At the r2SCAN ΔSCF on r2SCAN+rVV10 geometries level, a surface Si atom (bonded to 3 N, and to N of the adsorbate; 0.2 Å below the adsorbate-free surface's top heavy atom; Si-N 1.72 to 1.77 Å, Si-adsorbate N 1.84 Å) beside intact adsorbed Sn(NMe2)4 on pristine (0001) facet of β-phase Si3N4 (0.67 nm⁻² coverage) (remark: its lab check passed, but had no case like this; the surface is metastable, as it has a lower form) shows a Si 2p3/2 binding energy (referenced to the vacuum level of the adsorbate-free surface, calibrated to one measured line) of 107.54 eV, a Si 2p3/2 chemical shift referenced to the substrate's own Si 2p3/2 line of 0.74 eV, an initial-state contribution to the Si 2p3/2 core-level shift relative to the substrate peak of 0.82 eV and a ΔBE_final(Si 2p3/2) vs. substrate peak of -0.08 eV.
According to HSE06 ΔSCF on r2SCAN+rVV10 geometries, a surface Si atom (bonded to 4 Si, and to Cu of the adsorbate; 1.2 Å below the adsorbate-free surface's top heavy atom) beside the adsorbed product of the step Si-H* + Cu(hfac)2 → Si-Cu(hfac)* + Hhfac on H-terminated Si(100)-(2×1) (one H per dimer atom) (0.85 nm⁻² coverage) (remark: its lab check passed, but had no case like this; the product may have lower forms) has a Si 2p3/2 binding energy (referenced to the vacuum level of the adsorbate-free surface, calibrated to one measured line) of 104.22 eV and a Si 2p3/2 chemical shift referenced to the substrate's own Si 2p3/2 line of 0.31 eV.
According to PBEsol ΔSCF on r2SCAN+rVV10 geometries, a surface Si atom (bonded to Si and 2 Ge, and to Cl of the adsorbate; 0.5 Å below the adsorbate-free surface's top heavy atom) beside reacted Si2Cl6 (split into Cl5Si2 (on Ge) and Cl (on Si)) on clean Si0.5Ge0.5(100)-p(2×2) with buckled dimers (0.82 nm⁻² coverage) (remark: its lab check passed, but had no case like this; one random arrangement of the alloy; other products may be lower) has a Si 2p3/2 binding energy (referenced to the vacuum level of the adsorbate-free surface, calibrated to one measured line) of 105.06 eV and a Si 2p3/2 chemical shift referenced to the substrate's own Si 2p3/2 line of 0.76 eV.